compound & symmetry & observed & functional & remark & result \\
\hline
WC(11$\bar{2}$0) [P$\bar{6}$m2] on top of NbPd$_{3}$(112) [I4/mmm] & - & - & r²SCAN+rVV10 & - & W$_{sep}$ 5.04 J/m²; shortest interatomic distance across the interface 2.25 Å; work function of WC minus that of NbPd$_{3}$ -0.239 eV \\
ScB$_{2}$(10$\bar{1}$1) [P6/mmm]/BN(110) [F$\bar{4}$3m] interface & - & - & r²SCAN+rVV10 with HSE06 band edges & this method failed a lab check: a barrier's change between two metals on one substrate & Φ$_{Bn}$ 2.76 eV; Φ$_{Bp}$ 3.03 eV \\
Nb$_{2}$Se(100) [C2/m]/AlN(10$\bar{1}$0) [P6$_{3}$mc] interface & - & - & r²SCAN+rVV10 with HSE06 band edges & this method failed a lab check: a barrier's change between two metals on one substrate & Φ$_{Bn}$ 2.94 eV; Φ$_{Bp}$ 2.71 eV \\
R-3m Pt3Te4(0001) on Fm-3m KH(110), fit 2 & - & - & r²SCAN+rVV10 & this method failed a lab check: work of separation & W$_{sep}$ 0.302 J/m² \\
Fm-3m Li2S(110) on P-4m2 AlInP2(112) [zincblende (110)] & - & - & r²SCAN+rVV10 & - & W$_{sep}$ 1.35 J/m²; shortest interatomic distance across the interface 2.37 Å; interfacial dipole -1.34 eV \\
Fm-3m Pt(111) on Fm-3m CdF2(111) & - & - & r²SCAN+rVV10 with HSE06 band edges & this method failed a lab check: a barrier's change between two metals on one substrate & Φ$_{Bn}$ 1.23 eV; Φ$_{Bp}$ 4.00 eV \\
Fm-3m Ir(111) on P42/nmc ZrO2(101) & - & - & r²SCAN+rVV10 with HSE06 band edges & this method failed a lab check: a barrier's change between two metals on one substrate & Φ$_{Bn}$ 2.47 eV; Φ$_{Bp}$ 3.23 eV \\
low quartz (silicon dioxide) & - & band gap 9.0 eV (quartz, approximate) & DD-r²SCANH & - & calculated band gap 10.52 eV \\
bilayer with WSSe on top of ZrSeS & - & - & HSE06 with r²SCAN's spin-orbit shift & - & calculated band gap E$_{g}$ of ZrSeS 1.38 eV; calculated band gap E$_{g}$ of WSSe 1.90 eV \\
Fm-3m NaF(100) on F-43m GaP(110) & - & - & r²SCAN+rVV10 & - & W$_{sep}$ 0.248 J/m²; shortest interatomic distance across the interface 2.03 Å; interfacial dipole -2.26 eV \\
I-42d CuAlS2(110) on F-43m CdS(110) & - & - & r²SCAN+rVV10 with HSE06 band edges & - & valence band offset (CuAlS$_{2}$ relative to CdS) 0.885 eV; conduction band offset (CuAlS$_{2}$ relative to CdS) 1.91 eV \\
Mo$_{2}$B(101) [I4/mcm] on top of BAs(110) [F$\bar{4}$3m] & - & - & r²SCAN+rVV10 & this method failed a lab check: work of separation & W$_{sep}$ 2.94 J/m² \\
BeCo$_{2}$Ta & P4/mmm & - & PBEsol & - & bulk modulus K 222 GPa \\
bilayer with PtSeS on top of PtTeS & - & - & r²SCAN+rVV10 & - & interlayer binding energy per unit area 15.4 meV/Å^2; separation between the two sheets 3.22 Å; interfacial dipole -0.0968 eV \\
R-3m YOF(0001) on F-43m GaN(111)A & - & - & r²SCAN+rVV10 & - & W$_{sep}$ 1.14 J/m²; shortest interatomic distance across the interface 1.92 Å; interfacial dipole -1.67 eV \\
ZnS(110) [F$\bar{4}$3m] on top of AgAlS$_{2}$(101) [I$\bar{4}$2d], coincidence cell 2 & - & - & r²SCAN+rVV10 & - & W$_{sep}$ 0.825 J/m²; shortest interatomic distance across the interface 2.28 Å; interfacial dipole -0.0675 eV \\